Relaxed structures from a DFT study of Mn substituting for Si at the Σ9 (221)[1-10] symmetric tilt grain boundary in fluorite CoSi2

They can include metastable forms and reference structures, such as a clean host or a free molecule. Learned potentials proposed many of the starting structures, and made any amorphous part.

A periodic cell (84 Co, 1 Mn and 167 Si atoms, net moment 1.9 μB), relaxed in r2SCAN with the first 42 atoms held:
252
Lattice="11.276 0 0 0 11.276 0 0 0 24.9794" pbc="T T T"
Si 0.94 6.16 0.242
Si 4.698 6.16 0.242
Si 8.457 6.16 0.242
Co 2.819 4.987 0.597
Co 6.578 4.987 0.597
Co 10.336 4.987 0.597
Si 0.94 3.656 0.816
Si 4.698 3.656 0.816
Si 8.457 3.656 0.816
Si 2.819 9.243 1.074
Si 6.578 9.243 1.074
Si 10.336 9.243 1.074
Co 0.94 8.095 1.354
Co 4.698 8.095 1.354
Co 8.457 8.095 1.354
Si 2.819 6.859 1.876
Si 6.578 6.859 1.876
Si 10.336 6.859 1.876
Si 0.94 1.265 1.994
Si 4.698 1.265 1.994
Si 8.457 1.265 1.994
Si 0.94 6.903 22.986
Si 4.698 6.903 22.986
Si 8.457 6.903 22.986
Si 2.819 1.221 23.104
Si 6.578 1.221 23.104
Si 10.336 1.221 23.104
Co 0.94 2.457 23.626
Co 4.698 2.457 23.626
Co 8.457 2.457 23.626
Si 2.819 3.605 23.905
Si 6.578 3.605 23.905
Si 10.336 3.605 23.905
Si 0.94 9.294 24.164
Si 4.698 9.294 24.164
Si 8.457 9.294 24.164
Co 2.819 10.625 24.382
Co 6.578 10.625 24.382
Co 10.336 10.625 24.382
Si 0.94 0.522 24.738
Si 4.698 0.522 24.738
Si 8.457 0.522 24.738
Co 2.82 0.004 2.128
Co 6.579 0.003 2.106
Co 10.335 0.004 2.109
Si 2.819 4.387 2.748
Si 10.332 4.389 2.75
Si 0.939 9.99 2.718
Si 4.699 9.988 2.719
Si 8.457 9.986 2.721
Si 6.578 4.389 2.751
Co 0.938 3.135 3.106
Co 4.698 3.136 3.111
Co 8.456 3.137 3.113
Si 2.819 1.877 3.601
Si 6.579 1.873 3.583
Si 10.335 1.873 3.587
Si 0.936 7.519 3.618
Si 4.702 7.52 3.619
Si 8.454 7.515 3.619
Co 2.821 6.285 4.069
Co 6.577 6.28 4.075
Co 10.331 6.283 4.071
Si 2.819 10.696 4.44
Si 6.582 10.678 4.418
Si 10.333 10.681 4.422
Si 0.939 5.021 4.462
Si 4.699 5.015 4.486
Si 8.455 5.011 4.5
Co 0.938 9.441 4.887
Co 4.702 9.443 4.89
Co 8.458 9.429 4.895
Si 0.933 2.538 5.348
Si 4.707 2.533 5.353
Si 8.454 2.534 5.358
Si 2.822 8.19 5.364
Si 6.576 8.175 5.383
Si 10.339 8.176 5.383
Co 2.818 1.299 5.83
Co 6.581 1.265 5.783
Co 10.335 1.271 5.793
Si 0.94 0.02 6.24
Si 4.701 0.021 6.243
Si 8.458 0.009 6.26
Si 2.825 5.665 6.26
Si 6.577 5.658 6.271
Si 10.326 5.668 6.266
Co 0.93 4.41 6.664
Co 4.7 4.386 6.702
Co 8.457 4.394 6.728
Si 6.583 3.126 7.138
Si 10.328 3.136 7.133
Si 0.947 8.828 7.11
Si 4.701 8.84 7.119
Si 8.458 8.789 7.117
Si 2.814 3.179 7.168
Co 6.559 7.55 7.596
Co 10.357 7.55 7.599
Co 2.831 7.571 7.572
Si 6.593 0.645 8.014
Si 10.335 0.658 8.026
Si 0.966 6.298 8.013
Si 4.689 6.279 8.023
Si 8.453 6.303 8.029
Si 2.828 0.747 8.059
Co 0.978 10.713 8.463
Co 4.67 10.733 8.478
Co 8.47 10.654 8.476
Si 0.896 3.808 8.801
Si 4.737 3.767 8.878
Si 8.452 3.761 8.913
Si 2.825 9.437 8.912
Si 6.559 9.434 8.91
Si 10.368 9.438 8.909
Co 6.592 2.504 9.4
Co 10.373 2.546 9.434
Co 2.765 2.889 9.624
Si 0.991 1.311 9.738
Si 6.527 6.898 9.749
Si 10.398 6.93 9.746
Si 2.84 6.984 9.728
Si 8.47 1.269 9.79
Si 4.648 1.36 9.798
Co 1.122 5.562 10.255
Co 4.587 5.572 10.262
Co 8.451 5.688 10.265
Si 10.324 4.541 10.398
Si 6.567 4.431 10.479
Si 0.956 10.049 10.658
Si 4.687 10.027 10.651
Si 8.457 9.967 10.657
Co 6.523 8.714 11.171
Co 10.408 8.721 11.178
Co 2.809 8.808 11.196
Si 0.99 7.532 11.436
Si 4.655 7.546 11.436
Si 8.459 7.632 11.416
Si 2.915 4.692 11.567
Si 10.224 1.837 11.676
Si 6.59 1.948 11.701
Si 2.903 2.01 11.71
Mn 0.75 3.41 11.657
Co 4.69 0.641 11.915
Co 8.43 0.561 11.928
Co 0.963 0.718 11.886
Si 6.54 10.686 12.245
Si 10.377 10.691 12.248
Si 2.799 10.761 12.274
Si 6.558 4.978 12.746
Si 10.357 5.01 12.748
Co 1.252 5.844 12.896
Co 4.436 5.923 12.952
Co 8.466 6.166 13.036
Si 6.498 7.43 13.262
Si 2.821 7.527 13.277
Si 10.405 7.461 13.258
Si 8.476 1.949 13.609
Si 4.653 2.035 13.578
Co 2.809 3.485 13.594
Si 1.056 1.983 13.679
Co 6.591 3.087 13.933
Co 10.404 3.09 13.874
Si 4.758 4.32 14.45
Si 8.478 4.32 14.368
Si 0.912 4.343 14.492
Si 2.846 9.931 14.459
Si 6.569 9.985 14.475
Si 10.381 9.999 14.48
Co 1.015 11.254 14.621
Co 4.674 11.274 14.611
Co 8.472 11.21 14.669
Si 0.98 6.789 15.104
Si 4.685 6.785 15.126
Si 6.591 1.206 15.249
Si 10.354 1.211 15.237
Si 2.861 1.279 15.225
Si 8.469 6.839 15.182
Co 2.828 8.048 15.541
Co 6.547 8.052 15.513
Co 10.397 8.057 15.502
Si 8.47 9.301 16.031
Si 0.97 9.351 16.047
Si 4.699 9.35 16.041
Si 10.335 3.726 16.133
Si 2.832 3.764 16.098
Si 6.606 3.733 16.154
Co 8.476 4.982 16.547
Co 0.944 4.988 16.589
Co 4.71 4.974 16.576
Si 0.96 0.578 16.927
Si 4.714 0.577 16.93
Si 8.47 0.567 16.931
Si 2.83 6.241 16.999
Si 6.586 6.238 16.982
Si 10.348 6.249 16.981
Co 6.588 1.824 17.407
Co 10.352 1.827 17.395
Co 2.833 1.862 17.357
Si 2.83 8.708 17.814
Si 6.583 8.701 17.794
Si 10.355 8.704 17.791
Si 0.945 3.098 17.9
Si 4.717 3.095 17.904
Si 8.469 3.091 17.891
Co 8.468 9.948 18.228
Co 0.952 9.975 18.238
Co 4.705 9.972 18.235
Si 8.467 5.62 18.746
Si 2.829 11.25 18.7
Si 6.592 11.213 18.715
Si 10.34 11.22 18.712
Si 0.95 5.629 18.771
Si 4.706 5.624 18.762
Co 2.828 6.877 19.218
Co 6.586 6.874 19.207
Co 10.343 6.878 19.207
Si 2.827 2.497 19.588
Si 6.586 2.496 19.61
Si 10.344 2.495 19.602
Si 0.945 8.142 19.623
Si 4.708 8.14 19.622
Si 8.461 8.131 19.624
Co 0.946 3.759 20.104
Co 4.706 3.759 20.105
Co 8.464 3.761 20.098
Si 0.945 10.622 20.464
Si 4.703 10.62 20.462
Si 8.462 10.614 20.458
Si 2.825 5.008 20.575
Si 6.584 5.012 20.57
Si 10.34 5.012 20.569
Co 2.824 0.614 20.898
Co 6.584 0.605 20.905
Co 10.337 0.607 20.903
Si 0.941 1.843 21.366
Si 4.703 1.843 21.367
Si 8.46 1.844 21.366
Si 2.822 7.504 21.403
Si 6.581 7.5 21.396
Si 10.339 7.501 21.397
Co 0.942 8.767 21.868
Co 4.7 8.767 21.867
Co 8.459 8.765 21.867
Si 2.82 10.015 22.231
Si 6.579 10.008 22.236
Si 10.337 10.01 22.234
Si 0.943 4.341 22.266
Si 4.7 4.341 22.267
Si 8.46 4.342 22.263
Co 2.82 5.641 22.877
Co 6.578 5.639 22.875
Co 10.339 5.639 22.874

A periodic cell (84 Co and 168 Si atoms), relaxed in r2SCAN with the first 42 atoms held:
252
Lattice="11.276 0 0 0 11.276 0 0 0 24.9794" pbc="T T T"
Si 0.94 6.16 0.242
Si 4.698 6.16 0.242
Si 8.457 6.16 0.242
Co 2.819 4.987 0.597
Co 6.578 4.987 0.597
Co 10.336 4.987 0.597
Si 0.94 3.656 0.816
Si 4.698 3.656 0.816
Si 8.457 3.656 0.816
Si 2.819 9.243 1.074
Si 6.578 9.243 1.074
Si 10.336 9.243 1.074
Co 0.94 8.095 1.354
Co 4.698 8.095 1.354
Co 8.457 8.095 1.354
Si 2.819 6.859 1.876
Si 6.578 6.859 1.876
Si 10.336 6.859 1.876
Si 0.94 1.265 1.994
Si 4.698 1.265 1.994
Si 8.457 1.265 1.994
Si 0.94 6.903 22.986
Si 4.698 6.903 22.986
Si 8.457 6.903 22.986
Si 2.819 1.221 23.104
Si 6.578 1.221 23.104
Si 10.336 1.221 23.104
Co 0.94 2.457 23.626
Co 4.698 2.457 23.626
Co 8.457 2.457 23.626
Si 2.819 3.605 23.905
Si 6.578 3.605 23.905
Si 10.336 3.605 23.905
Si 0.94 9.294 24.164
Si 4.698 9.294 24.164
Si 8.457 9.294 24.164
Co 2.819 10.625 24.382
Co 6.578 10.625 24.382
Co 10.336 10.625 24.382
Si 0.94 0.522 24.738
Si 4.698 0.522 24.738
Si 8.457 0.522 24.738
Co 2.824 11.272 2.113
Co 6.582 11.273 2.112
Co 10.341 11.273 2.104
Si 2.832 4.372 2.744
Si 6.589 4.374 2.745
Si 10.347 4.372 2.744
Si 0.95 9.976 2.721
Si 4.708 9.974 2.726
Si 8.465 9.976 2.72
Co 0.952 3.127 3.107
Co 4.71 3.129 3.112
Co 8.467 3.129 3.113
Si 2.832 1.86 3.579
Si 6.589 1.859 3.579
Si 10.347 1.86 3.571
Si 0.958 7.484 3.613
Si 4.717 7.486 3.613
Si 8.474 7.484 3.611
Co 2.841 6.253 4.072
Co 6.597 6.253 4.072
Co 10.354 6.252 4.067
Si 2.847 10.642 4.418
Si 6.603 10.64 4.416
Si 10.361 10.637 4.406
Si 0.961 4.99 4.487
Si 4.722 4.988 4.502
Si 8.477 4.987 4.503
Co 0.97 9.389 4.888
Co 4.728 9.387 4.897
Co 8.486 9.388 4.887
Si 0.975 2.492 5.345
Si 4.735 2.501 5.355
Si 8.487 2.5 5.355
Si 2.852 8.127 5.396
Si 6.611 8.126 5.4
Si 10.37 8.127 5.39
Co 10.369 1.227 5.749
Co 2.859 1.237 5.768
Co 6.611 1.233 5.766
Si 0.979 11.26 6.214
Si 4.735 11.254 6.229
Si 8.491 11.254 6.223
Si 2.868 5.592 6.26
Si 6.62 5.603 6.262
Si 10.378 5.597 6.254
Co 0.984 4.345 6.697
Co 4.749 4.351 6.725
Co 8.498 4.353 6.73
Si 2.874 3.09 7.141
Si 6.619 3.079 7.141
Si 10.386 3.078 7.113
Si 0.996 8.719 7.1
Si 4.753 8.719 7.115
Si 8.511 8.721 7.097
Co 2.877 7.442 7.614
Co 6.645 7.455 7.617
Co 10.397 7.452 7.604
Si 2.881 0.616 7.999
Si 6.629 0.595 7.988
Si 10.386 0.58 7.966
Si 1.005 6.193 8.061
Si 4.765 6.201 8.096
Si 8.524 6.206 8.089
Co 1.004 10.617 8.402
Co 4.753 10.613 8.427
Co 8.503 10.6 8.415
Si 1.04 3.702 8.865
Si 4.76 3.732 8.931
Si 8.515 3.709 8.897
Si 2.875 9.37 8.852
Si 6.628 9.366 8.883
Si 10.397 9.381 8.85
Co 10.398 2.44 9.336
Co 2.894 2.501 9.4
Co 6.645 2.452 9.386
Si 1.015 1.211 9.739
Si 8.519 1.198 9.734
Si 4.762 1.212 9.764
Si 2.9 6.791 9.788
Si 6.671 6.858 9.782
Si 10.423 6.857 9.762
Co 1.034 5.491 10.383
Co 4.836 5.566 10.402
Si 6.693 4.305 10.529
Si 10.405 4.28 10.451
Co 8.592 5.561 10.474
Si 1.001 9.991 10.59
Si 4.752 9.99 10.616
Si 8.505 10.001 10.609
Si 3.034 4.312 10.849
Co 2.87 8.737 11.068
Co 6.613 8.734 11.144
Co 10.402 8.75 11.083
Si 0.999 7.598 11.364
Si 4.725 7.582 11.402
Si 8.528 7.645 11.386
Si 2.897 1.874 11.603
Si 10.415 1.866 11.608
Si 6.629 1.912 11.68
Co 1.026 0.56 11.892
Co 4.763 0.575 11.923
Co 8.535 0.603 11.891
Si 0.951 4.23 12.234
Si 2.901 10.635 12.236
Si 6.672 10.685 12.234
Si 10.412 10.664 12.227
Si 9.982 5.244 12.625
Si 6.373 5.133 12.701
Co 4.38 6.153 13.049
Co 0.819 6.263 13.078
Co 8.217 6.377 13.118
Si 6.31 7.58 13.33
Si 10.257 7.649 13.308
Si 2.698 7.691 13.303
Si 0.976 2.013 13.511
Si 4.62 2.081 13.502
Si 8.476 2.068 13.512
Co 2.738 3.475 13.458
Co 10.411 3.284 13.681
Co 6.56 3.177 13.821
Si 8.403 4.438 14.339
Si 4.668 4.386 14.376
Si 0.923 4.511 14.547
Si 2.754 10.049 14.495
Si 6.493 10.095 14.487
Si 10.299 10.09 14.5
Co 4.606 0.093 14.645
Co 8.415 0.063 14.621
Co 0.91 0.08 14.658
Si 6.532 1.325 15.203
Si 2.777 1.382 15.175
Si 10.301 1.369 15.169
Si 0.861 6.94 15.246
Si 4.603 6.892 15.186
Si 8.385 6.952 15.257
Co 2.75 8.158 15.603
Co 6.465 8.173 15.565
Co 10.273 8.185 15.589
Si 8.376 9.441 16.046
Si 2.785 3.824 16.079
Si 6.545 3.796 16.09
Si 10.294 3.818 16.065
Si 0.881 9.453 16.071
Si 4.617 9.453 16.063
Co 4.655 5.021 16.543
Co 8.424 5.041 16.527
Co 0.909 5.06 16.626
Si 0.9 0.656 16.924
Si 4.658 0.657 16.923
Si 8.423 0.653 16.902
Si 2.793 6.315 17.019
Si 6.526 6.302 16.976
Si 10.29 6.319 17
Co 2.777 1.935 17.337
Co 10.299 1.925 17.346
Co 6.542 1.902 17.377
Si 6.533 8.775 17.83
Si 10.294 8.784 17.846
Si 0.898 3.164 17.905
Si 4.673 3.157 17.891
Si 8.417 3.165 17.876
Si 2.78 8.78 17.858
Co 8.413 10.041 18.243
Co 0.9 10.047 18.261
Co 4.658 10.046 18.256
Si 2.782 0.046 18.691
Si 6.542 0.022 18.706
Si 10.294 0.036 18.691
Si 4.67 5.661 18.748
Si 8.429 5.661 18.742
Si 0.914 5.675 18.799
Co 2.799 6.923 19.233
Co 6.55 6.915 19.203
Co 10.303 6.925 19.221
Si 2.795 2.535 19.582
Si 6.558 2.535 19.596
Si 10.313 2.534 19.584
Si 0.911 8.191 19.627
Si 4.677 8.19 19.623
Si 8.423 8.188 19.618
Co 0.917 3.79 20.113
Co 4.678 3.793 20.098
Co 8.439 3.796 20.093
Si 0.921 10.656 20.481
Si 4.68 10.654 20.48
Si 8.437 10.652 20.472
Si 2.801 5.04 20.578
Si 6.559 5.044 20.564
Si 10.315 5.045 20.574
Co 2.802 0.647 20.896
Co 6.56 0.643 20.904
Co 10.316 0.645 20.896
Si 0.922 1.871 21.366
Si 4.682 1.876 21.363
Si 8.44 1.877 21.361
Si 2.812 7.523 21.417
Si 6.568 7.517 21.401
Si 10.326 7.522 21.411
Co 0.93 8.783 21.875
Co 4.691 8.782 21.874
Co 8.444 8.781 21.87
Si 2.808 10.037 22.225
Si 6.566 10.033 22.228
Si 10.322 10.034 22.226
Si 0.933 4.351 22.274
Si 4.692 4.351 22.267
Si 8.45 4.351 22.264
Co 2.817 5.647 22.888
Co 6.575 5.644 22.875
Co 10.335 5.647 22.884

A periodic cell (84 Co, 1 Mn and 167 Si atoms, net moment 3.1 μB), relaxed in r2SCAN with the first 42 atoms held:
252
Lattice="11.276 0 0 0 11.276 0 0 0 24.9794" pbc="T T T"
Si 0.94 6.16 0.242
Si 4.698 6.16 0.242
Si 8.457 6.16 0.242
Co 2.819 4.987 0.597
Co 6.578 4.987 0.597
Co 10.336 4.987 0.597
Si 0.94 3.656 0.816
Si 4.698 3.656 0.816
Si 8.457 3.656 0.816
Si 2.819 9.243 1.074
Si 6.578 9.243 1.074
Si 10.336 9.243 1.074
Co 0.94 8.095 1.354
Co 4.698 8.095 1.354
Co 8.457 8.095 1.354
Si 2.819 6.859 1.876
Si 6.578 6.859 1.876
Si 10.336 6.859 1.876
Si 0.94 1.265 1.994
Si 4.698 1.265 1.994
Si 8.457 1.265 1.994
Si 0.94 6.903 22.986
Si 4.698 6.903 22.986
Si 8.457 6.903 22.986
Si 2.819 1.221 23.104
Si 6.578 1.221 23.104
Si 10.336 1.221 23.104
Co 0.94 2.457 23.626
Co 4.698 2.457 23.626
Co 8.457 2.457 23.626
Si 2.819 3.605 23.905
Si 6.578 3.605 23.905
Si 10.336 3.605 23.905
Si 0.94 9.294 24.164
Si 4.698 9.294 24.164
Si 8.457 9.294 24.164
Co 2.819 10.625 24.382
Co 6.578 10.625 24.382
Co 10.336 10.625 24.382
Si 0.94 0.522 24.738
Si 4.698 0.522 24.738
Si 8.457 0.522 24.738
Co 2.821 -0.001 2.104
Co 10.336 -0.001 2.104
Co 6.578 11.271 2.116
Si 2.819 4.371 2.746
Si 6.578 4.366 2.745
Si 10.337 4.371 2.746
Si 0.94 9.98 2.707
Si 4.7 9.973 2.726
Si 8.457 9.973 2.726
Co 0.94 3.122 3.108
Co 4.697 3.124 3.118
Co 8.46 3.124 3.119
Si 2.821 1.852 3.587
Si 6.578 1.856 3.584
Si 10.336 1.852 3.587
Si 0.94 7.474 3.605
Si 4.701 7.477 3.609
Si 8.455 7.477 3.609
Co 2.822 6.247 4.081
Co 6.578 6.244 4.076
Co 10.334 6.248 4.081
Si 2.824 10.634 4.404
Si 6.58 10.632 4.419
Si 10.336 10.634 4.404
Si 0.941 4.975 4.495
Si 4.702 4.977 4.511
Si 8.456 4.977 4.511
Co 0.942 9.388 4.862
Co 4.697 9.378 4.898
Co 8.463 9.378 4.898
Si 0.943 2.467 5.337
Si 4.698 2.489 5.364
Si 8.464 2.488 5.364
Si 2.827 8.115 5.396
Si 6.58 8.119 5.391
Si 10.334 8.115 5.395
Co 2.818 1.207 5.778
Co 6.582 1.225 5.769
Co 10.345 1.207 5.778
Si 0.945 11.234 6.247
Si 4.709 11.244 6.239
Si 8.455 11.245 6.239
Si 2.825 5.591 6.268
Si 6.581 5.584 6.262
Si 10.337 5.591 6.268
Co 0.944 4.292 6.7
Co 4.699 4.341 6.744
Co 8.465 4.341 6.744
Si 0.944 8.744 6.997
Si 2.829 3.058 7.142
Si 10.336 3.058 7.142
Si 4.703 8.708 7.106
Si 8.461 8.708 7.106
Si 6.582 3.07 7.151
Co 6.582 7.445 7.605
Co 2.779 7.461 7.653
Co 10.386 7.462 7.653
Si 2.813 0.578 7.998
Si 6.584 0.587 7.99
Si 10.355 0.578 7.998
Si 0.945 6.081 7.999
Si 4.705 6.2 8.087
Si 8.461 6.2 8.087
Co 4.712 10.603 8.438
Co 8.457 10.604 8.437
Co 0.947 10.515 8.466
Si 0.946 3.696 8.918
Si 4.707 3.699 8.934
Si 8.46 3.699 8.934
Si 2.913 9.403 8.872
Si 6.586 9.37 8.855
Si 10.257 9.405 8.87
Co 2.818 2.428 9.39
Co 6.585 2.425 9.393
Co 10.352 2.428 9.39
Mn 0.946 8.055 9.419
Si 0.948 1.169 9.774
Si 4.706 1.19 9.778
Si 8.465 1.19 9.779
Si 2.917 6.755 9.822
Si 6.584 6.848 9.776
Si 10.249 6.755 9.819
Co 0.944 5.595 10.324
Co 4.731 5.548 10.441
Co 8.435 5.548 10.44
Si 2.816 4.277 10.537
Si 6.584 4.258 10.55
Si 10.35 4.276 10.537
Si 4.657 9.967 10.642
Si 8.515 9.969 10.641
Si 0.949 10.06 10.73
Co 2.696 8.646 11.137
Co 10.475 8.648 11.133
Co 6.587 8.775 11.07
Si 4.708 7.63 11.405
Si 8.466 7.631 11.405
Si 2.818 1.903 11.681
Si 6.587 1.873 11.684
Si 10.357 1.902 11.68
Co 4.68 0.555 11.929
Co 8.492 0.556 11.931
Co 0.948 0.602 11.955
Si 6.586 10.669 12.238
Si 2.822 10.616 12.273
Si 10.349 10.615 12.272
Si 6.598 5.161 12.713
Si 2.823 5.264 12.658
Si 10.376 5.265 12.656
Co 0.959 6.623 12.758
Co 4.738 6.337 13.129
Co 8.456 6.336 13.127
Si 2.877 7.716 13.336
Si 6.595 7.685 13.31
Si 10.313 7.717 13.333
Si 4.685 2.059 13.525
Si 8.503 2.061 13.525
Si 0.955 2.085 13.551
Co 6.593 3.19 13.784
Co 2.809 3.293 13.752
Co 10.378 3.295 13.752
Si 0.956 4.607 14.198
Si 4.723 4.445 14.342
Si 8.462 4.445 14.342
Si 2.836 10.125 14.548
Si 6.594 10.111 14.51
Si 10.351 10.126 14.547
Co 0.955 0.094 14.673
Co 4.709 0.093 14.68
Co 8.476 0.095 14.681
Si 0.956 7.011 15.076
Si 2.83 1.394 15.192
Si 6.591 1.357 15.217
Si 10.354 1.395 15.192
Si 4.716 6.958 15.256
Si 8.471 6.958 15.255
Co 2.837 8.204 15.609
Co 6.593 8.205 15.605
Co 10.348 8.205 15.607
Si 2.825 3.843 16.046
Si 10.359 3.843 16.045
Si 6.591 3.816 16.073
Si 0.953 9.462 16.078
Si 4.717 9.466 16.08
Si 8.466 9.466 16.08
Co 0.953 5.111 16.425
Co 4.708 5.048 16.542
Co 8.473 5.048 16.542
Si 0.952 0.691 16.927
Si 4.706 0.683 16.934
Si 8.473 0.684 16.935
Si 2.832 6.329 16.969
Si 6.59 6.317 16.986
Si 10.347 6.329 16.969
Co 6.588 1.931 17.387
Co 2.826 1.955 17.366
Co 10.351 1.956 17.366
Si 0.95 3.229 17.829
Si 4.71 3.181 17.877
Si 8.465 3.181 17.878
Si 2.827 8.798 17.857
Si 6.588 8.798 17.859
Si 10.349 8.799 17.857
Co 0.949 10.07 18.265
Co 4.705 10.064 18.268
Co 8.47 10.064 18.268
Si 6.586 0.044 18.708
Si 2.826 0.059 18.697
Si 10.347 0.06 18.697
Si 0.949 5.676 18.69
Si 4.707 5.674 18.745
Si 8.466 5.674 18.745
Co 2.823 6.924 19.203
Co 6.585 6.928 19.211
Co 10.348 6.923 19.203
Si 6.584 2.547 19.602
Si 2.823 2.553 19.589
Si 10.344 2.553 19.589
Si 0.946 8.196 19.617
Si 4.701 8.194 19.619
Si 8.467 8.194 19.62
Co 0.945 3.819 20.069
Co 4.705 3.807 20.096
Co 8.461 3.807 20.096
Si 0.943 10.666 20.488
Si 4.7 10.663 20.489
Si 8.463 10.663 20.489
Si 2.823 5.055 20.56
Si 6.582 5.054 20.567
Si 10.341 5.055 20.56
Co 6.581 0.65 20.908
Co 2.82 0.657 20.901
Co 10.341 0.657 20.901
Si 0.942 1.896 21.35
Si 4.699 1.885 21.361
Si 8.46 1.885 21.36
Si 2.82 7.52 21.401
Si 6.58 7.522 21.405
Si 10.34 7.52 21.401
Co 0.941 8.783 21.869
Co 4.698 8.782 21.871
Co 8.46 8.781 21.871
Si 2.819 10.038 22.225
Si 6.578 10.033 22.228
Si 10.338 10.038 22.225
Si 0.941 4.353 22.253
Si 4.699 4.354 22.266
Si 8.46 4.354 22.266
Co 2.819 5.645 22.876
Co 6.579 5.646 22.882
Co 10.338 5.645 22.876
